Within WC, monoclinic Al2N4SnZn (Cm) (remark: doubtful: it includes the strain energy of another functional's geometry) is found to have an energy relative to the Pm order with 46% unlike pairs of -24.73 meV/atom.